Simulation summary

- Li$_{2}$BaO$_{2}$ (space group P4/mbm, tetragonal), (001) slab: r2SCAN (remark: the crystal distorts in a learned potential) semilocal IP 2.58 eV, electron affinity (semilocal DFT) -0.29 eV
- MgAlTe$_{2}$I (space group I-42d, tetragonal): r2SCAN+rVV10 ρ$_{calc}$ 4.23 g/cm^3, formation energy with respect to competing phases 36 meV atom⁻¹, atomization energy per atom 3.22 eV per atom
- Mg$_{2}$AlSbO$_{6}$ (space group R3, rhombohedral): RPA on RPBE's orbitals, for r2SCAN's lowest face RPA surface energy 1.13 J/m^2
- CuBeAlO$_{3}$ (space group R-3m, rhombohedral): DD-r2SCANH with spin-orbit coupling DD-r²SCANH E$_{g}$(min. direct) − E$_{g}$(fundamental) 0.00 eV
- LiTi$_{16}$Ta$_{5}$C$_{14}$O$_{9}$ (space group Cm, monoclinic): r2SCAN weighted surface energy γ̄ (Wulff shape) 0.60 J/m^2, Wulff area fraction of the main facet family 73 %, flatness of the equilibrium crystal habit 6.17, elongation of the equilibrium crystal habit 1, degree of sphericity of the equilibrium crystal habit 0.53, 5 nm particle formation energy -1.562 eV per atom
- MnGeTeO6 (space group P312): r2SCAN+U V/N 11.3 A^3/atom
- KPa3O8 (space group R-3m): HSE06 calculated direct gap E$_{g}$^dir 4.68 eV
- Mg$_{3}$Ni$_{2}$ (space group P2$_{1}$/m, monoclinic): r2SCAN heat of formation -0.04 eV per atom
- Pd$_{2}$CuSb (space group Fm-3m, cubic): r2SCAN ρ$_{calc}$ 10.50 g/cm^3, formation energy with respect to competing phases 52 meV atom⁻¹, atomization energy per atom 3.93 eV per atom, N(E$_{F}$) 0.52 per eV per atom
- Ti2CoBeAl2 (space group Cmcm), (111) surface: r2SCAN E$_{vac}$ − E$_{F}$ 4.24 eV
- MnW$_{7}$O$_{24}$ (space group P-1, triclinic): r2SCAN+U (remark: the magnetic order is undecided) maximum local magnetic moment 2.44 μ_B, saturation magnetization 0.03 T, energy of the lowest non-ferromagnetic order relative to the ferromagnetic state 0.0 meV per magnetic atom
- WMoS$_{4}$ (space group Pmma, orthorhombic): rev-vdW-DF2 total magnetic moment per atom 0.00 μ_B/atom
- CdBeTe$_{2}$ (space group Pna2$_{1}$, orthorhombic), carriers: holes: HSE06 HSE06 hole effective mass along the lightest direction 0.34 m₀, largest eigenvalue of the HSE06 hole effective mass tensor 1.00 m₀, assured hole DOS mass m$_{dh}$ calculated with the HSE06 hybrid functional 0.45 m₀, HSE06 hole complexity factor 0.9, assured valence-band Fermi surface complexity factor N$_{v}$*K* from HSE06 0.9, min[E$_{VB1}$(k) − E$_{VB2}$(k)] for the top two valence bands near the VBM (HSE06) 0.06 eV
- KRu11O44(IO3) (space group P1): HSE06 calculated band gap with SOC 1.17 eV
- Ta2Os (space group I4/mmm), (116) surface: r2SCAN E$_{vac}$ − E$_{F}$ 4.14 eV
- CsTh2P3 (space group P-3m1), (0001) surface: r2SCAN+rVV10 IP 1.69 eV
- Nb$_{5}$C$_{2}$ (space group C2/c, monoclinic): r2SCAN V/N 14.8 A^3/atom
- MnCd$_{5}$In (space group P1, triclinic): r2SCAN ρ$_{calc}$ 8.22 g/cm^3, formation energy with respect to competing phases 62 meV atom⁻¹, atomization energy per atom 1.52 eV per atom, N(E$_{F}$) 0.37 per eV per atom
- Cr$_{3}$Ir$_{2}$Au$_{2}$ (space group P2/m, monoclinic): r2SCAN K$_{0}$ 175 GPa
- NiGaSn (space group F-43m, cubic): r2SCAN heat of formation -0.24 eV per atom
- GaNHF (space group P-3m1, trigonal): HSE06+D3 total magnetic moment per atom 0.00 μ_B/atom
- LiMgCdGaO$_{4}$ (space group P2/m, monoclinic): G0W0 from r2SCAN, before the exciton calculated QP gap E$_{g}$ (G₀W₀, no e–h interaction) 4.50 eV
- Zn2BeS3 (space group Cmc21): r2SCAN+rVV10 ρ$_{calc}$ 3.73 g/cm^3, formation energy with respect to competing phases 10 meV atom⁻¹, atomization energy per atom 3.80 eV per atom
- CsSc10Te12 (space group P2/m): r2SCAN+rVV10 heat of formation -1.40 eV per atom
- BaPbBi$_{4}$NiTiSi$_{12}$O$_{36}$ (space group P3, trigonal): G0W0 with spin-orbit coupling calculated band gap 3.43 eV
- Sb$_{2}$Te$_{3}$ (diantimony tritelluride) (space group P-3c1, trigonal), (0001) slab: r2SCAN+D4 surface energy σ 0.10 J/m^2
- GaRhTeO$_{6}$ (space group P4$_{2}$nm, tetragonal): HSE06 calculated direct gap E$_{g}$^dir 2.51 eV
- Zr2N2Te (space group Immm): r2SCAN K$_{0}$ 117 GPa
- CaYAlTiO$_{6}$ (space group Pc, monoclinic), (11-2) slab: r2SCAN surface energy σ 1.48 J/m^2
- Nd2O2Te (space group I4/mmm): HSE06 (remark: 4f levels left out) calculated band gap 2.26 eV
- YPtAsO$_{6}$ (space group P-31c, trigonal), (10-12) slab, on: cation: r2SCAN E$_{ads}$ (NH$_{3}$, metal/metalloid ion site) -2.41 eV
- Th4Te5 (space group I4/m): r2SCAN heat of formation -1.31 eV per atom